Computed values

calcium zirconate (CaZrO3) (R-3) | r²SCAN | calculated minimum vertical band gap 5.431 eV